DFT results

Calculations on a neutral Cu-on-Mg antisite in MgLa2Cu3Zn4 (space group P-4m2) (40-atom cell) with r2SCAN+SOC yield an electronic DOS in a window of about ±0.4 eV centered on the Fermi energy of 0.672 states/eV per atom.
With SOGGA, we obtain for ordered RhCoHgAl0.75Ga0.25 (space group P-43m, cubic) an electronic DOS in a window of about ±0.4 eV centered on the Fermi energy of 0.898 states/eV per atom, a degree of spin polarisation around EF of -19.11 % and a largest atomic spin magnetic moment of 0.254 Bohr magnetons.
With WC, we obtain for YPd5Sn (space group P4/mmm) an electronic DOS in a window of about ±0.4 eV centered on the Fermi energy of 0.214 states/eV per atom.
With GAM, we obtain for a neutral C interstitial defect in Au4Al3 (space group I4/mmm, tetragonal) (supercell of 35 atoms) an electronic DOS in a window of about ±0.4 eV centered on the Fermi energy of 0.257 states/eV per atom.
Calculations on ScPd4As2 (space group P42/mnm, tetragonal) with HSE06 yield an electronic DOS in a window of about ±0.4 eV centered on the Fermi energy of 0.414 states/eV per atom.
With r2SCAN+SOC, we obtain for a neutral Sr-site vacancy (site 4 of 4) in Sr7In3O2 (space group P2/m, monoclinic) (supercell of 24 atoms) an electronic DOS in a window of about ±0.4 eV centered on the Fermi energy of 0.485 states/eV per atom.
With r²SCAN, we obtain for Pd2Ag5 (space group C2/m, monoclinic) an electronic DOS in a window of about ±0.4 eV centered on the Fermi energy of 0.267 states/eV per atom.
With vdW-DF3-opt2, we obtain for Ag substituting for Pt (site 2 of 3) in Ti4CoPt3Si4 (space group Pm) (1 in 6) an electronic DOS in a window of about ±0.4 eV centered on the Fermi energy of 0.561 states/eV per atom.
With r²SCAN, we obtain for TiIrCo2 (space group P4/mmm, tetragonal) an electronic DOS in a window of about ±0.4 eV centered on the Fermi energy of 0.994 states/eV per atom.
With HSE06+D3(BJ), we obtain for a neutral Te vacancy (site 3 of 6) in HfZrPtTe6 (space group P3m1) (36-atom cell) (remark: doubtful: the average over energy may be far from the value at the Fermi level itself, and can even change the other way) an electronic DOS in a window of about ±0.4 eV centered on the Fermi energy of 0.203 states/eV per atom.
With r2SCAN+SOC, we obtain for Ta7In (space group Cmmm, orthorhombic) an electronic DOS in a window of about ±0.4 eV centered on the Fermi energy of 0.831 states/eV per atom.
With r²SCAN, we obtain for Zr incorporated on the Ta sublattice (site 1 of 2) in TaIr3 (space group R-3m, rhombohedral) (1 in every 12 substituted) an electronic DOS in a window of about ±0.4 eV centered on the Fermi energy of 0.392 states/eV per atom.
With r²SCAN, we obtain for a neutral O interstitial defect in Cu3ZnTe4 (space group P-43m, cubic) (supercell of 32 atoms) an electronic DOS in a window of about ±0.4 eV centered on the Fermi energy of 0.540 states/eV per atom.
Calculations on Ca incorporated on the Mg sublattice in MgY2Rh (space group P4/mmm, tetragonal) (1 in every 8 substituted) with HSEsol yield an electronic DOS in a window of about ±0.4 eV centered on the Fermi energy of 0.585 states/eV per atom.
Calculations on Sc4GeTeSe2 (space group P2/m) with PBEsol yield an electronic DOS in a window of about ±0.4 eV centered on the Fermi energy of 0.418 states/eV per atom.
With HSE06, we obtain for TiWCN (space group P3, trigonal) an electronic DOS in a window of about ±0.4 eV centered on the Fermi energy of 0.267 states/eV per atom.
With r²SCAN, we obtain for MgAu14Cu (space group P4/mmm, tetragonal) an electronic DOS in a window of about ±0.4 eV centered on the Fermi energy of 0.280 states/eV per atom.
With HISS, we obtain for SrPt3Ga4 (space group P4/mmm, tetragonal) an electronic DOS in a window of about ±0.4 eV centered on the Fermi energy of 0.325 states/eV per atom, an arithmetic mean of the Voigt and Reuss shear moduli of 23.37 GPa, a Hill Young's modulus EH of 65.32 GPa, an elastic constant C11 of 152.9 GPa, an elastic constant C12 of 68.02 GPa and an elastic constant C13 of 94.05 GPa.
Calculations on a neutral Ti-on-Si antisite defect in TiCoSi (space group P4/nmm, tetragonal) (supercell of 24 atoms) with r²SCAN yield an electronic DOS in a window of about ±0.4 eV centered on the Fermi energy of 0.691 states/eV per atom.
With r²SCAN, we obtain for Zn3Al2Si3N8 (space group Pm, monoclinic) an electronic DOS in a window of about ±0.4 eV centered on the Fermi energy of 0.104 states/eV per atom.
Calculations on vanadium incorporated on the Ga sublattice in D019 Mn3Ga (space group P63/mmc, hexagonal) (1 in every 6 substituted) with PBEsol (remark: not the ground state; doubtful) yield an electronic DOS in a window of about ±0.4 eV centered on the Fermi energy of 1.235 states/eV per atom, a degree of spin polarisation around EF of -4.28 %, a M_tot per cell of 1.454 Bohr magnetons and a largest atomic spin magnetic moment of 1.693 Bohr magnetons.
With r2SCAN+D3(BJ), we obtain for MoAs (space group P3m1, trigonal) an electronic DOS in a window of about ±0.4 eV centered on the Fermi energy of 0.440 states/eV per atom.
With BEEF-vdW, we obtain for Pd4SiP (space group Fddd, orthorhombic) an electronic DOS in a window of about ±0.4 eV centered on the Fermi energy of 0.578 states/eV per atom.
Calculations on LaY3Ga4 (space group P4/mmm, tetragonal) with LDA yield an electronic DOS in a window of about ±0.4 eV centered on the Fermi energy of 0.551 states/eV per atom.
Calculations on Si incorporated on the C sublattice (6-fold site) in Cr3C2 (space group Cmcm, orthorhombic) (1 in every 12 substituted) with HSE06 (remark: doubtful: the run may have ended in a false, metastable or unconverged electronic or spin state) yield an electronic DOS in a window of about ±0.4 eV centered on the Fermi energy of 0.489 states/eV per atom.
Calculations on O substituting for C in Ni3C (space group R-3c) (1 in 8) with PBEsol yield an electronic DOS in a window of about ±0.4 eV centered on the Fermi energy of 0.671 states/eV per atom.
With PBEsol, we obtain for PtNi2 (space group I41/amd) an electronic DOS in a window of about ±0.4 eV centered on the Fermi energy of 1.522 states/eV per atom, a degree of spin polarisation around EF of -45.21 % and a largest atomic spin magnetic moment of 0.716 Bohr magnetons.
With HSE03+SOC, we obtain for WReSSe3 (space group Pmn21, orthorhombic) an electronic DOS in a window of about ±0.4 eV centered on the Fermi energy of 0.384 states/eV per atom.
With r²SCAN, we obtain for a neutral Sn interstitial in Sn2GeSi (space group Pm) (24-atom cell) an electronic DOS in a window of about ±0.4 eV centered on the Fermi energy of 0.161 states/eV per atom.
With PBEsol, we obtain for a neutral Xe interstitial in Zr2S3 (space group P-31c) (40-atom cell) an electronic DOS in a window of about ±0.4 eV centered on the Fermi energy of 0.480 states/eV per atom.
Calculations on Hf incorporated on the Sc sublattice in CaScPt2Ga2 (space group P-3m1, trigonal) (1 in every 6 substituted) with HSE06 yield an electronic DOS in a window of about ±0.4 eV centered on the Fermi energy of 0.458 states/eV per atom.
Calculations on a neutral Si vacancy (3-fold site) in Sc3Si5 (space group P31m) (24-atom cell) with vdW-DF-C09 yield an electronic DOS in a window of about ±0.4 eV centered on the Fermi energy of 0.408 states/eV per atom.